compound  system  theory  remark  result
gaseous FeI(CO)4⁺  singlet, cation of: tetracarbonyliodoiron  ωB97X-D3(BJ)  -  Hirshfeld charge of the iron atom 0.11 e; Hirshfeld charge of the iodine atom 0.10 e; lowest carbonyl ligand Hirshfeld charge q(CO) 0.19 e; most positive carbonyl ligand charge (Hirshfeld) 0.21 e
gaseous Fe(NO)  name: nitrosyliron  ωB97X-D3(BJ)  a ground state's spin is unsure  Hirshfeld charge of the iron atom 0.20 e; Hirshfeld charge on the nitrosyl ligand -0.20 e; Hirshfeld ρs(Fe) 4.33; Hirshfeld spin population on the nitrosyl ligand -1.33
gaseous FeF2  name: iron difluoride  ωB97X-D3(BJ)  -  Hirshfeld charge of the iron atom 0.65 e; Hirshfeld charge on each F atom -0.33 e; Hirshfeld ρs(Fe) 3.74; Hirshfeld spin population on each F atom 0.13
gaseous FeCl(CO)4⁻  singlet, anion of: tetracarbonylchloroiron  ωB97X-D3(BJ)  -  Hirshfeld charge of the iron atom -0.13 e; Hirshfeld charge of the chlorine atom -0.37 e; lowest carbonyl ligand Hirshfeld charge q(CO) -0.13 e; most positive carbonyl ligand charge (Hirshfeld) -0.11 e
gaseous Fe(OH)⁺  quintet, cation of: hydroxoiron  ωB97X-D3(BJ)  -  Hirshfeld charge of the iron atom 1.06 e; hydroxo ligand Hirshfeld charge q(OH) -0.06 e; Hirshfeld ρs(Fe) 3.65; integrated spin density on the OH ligand (Hirshfeld partitioning) 0.35
gaseous Fe(CO)4(CNMe)⁻  doublet, in loosely held pieces, anion of: tetracarbonyl(methyl isocyanide)iron  ωB97X-D3(BJ)  -  Hirshfeld charge of the iron atom -0.15 e; Hirshfeld ρs(Fe) 0.82
gaseous FeCl2(CO)2⁻  quartet, anion of: dicarbonyldichloroiron  ωB97X-D3(BJ)  -  Hirshfeld charge of the iron atom 0.06 e; Hirshfeld charge on each Cl atom -0.44 e; Hirshfeld partial charge on each coordinated CO -0.08 e; Hirshfeld ρs(Fe) 3.01; Hirshfeld spin population on each Cl atom 0.10; Hirshfeld spin population per carbonyl ligand -0.10
gaseous FeF(CO)4⁺  quintet, cation of: tetracarbonylfluoroiron  ωB97X-D3(BJ)  a ground state's spin is unsure  Hirshfeld charge of the iron atom 0.39 e; Hirshfeld charge of the fluorine atom -0.27 e; lowest carbonyl ligand Hirshfeld charge q(CO) 0.20 e; most positive carbonyl ligand charge (Hirshfeld) 0.24 e; Hirshfeld ρs(Fe) 3.56; Hirshfeld ρs(F) 0.25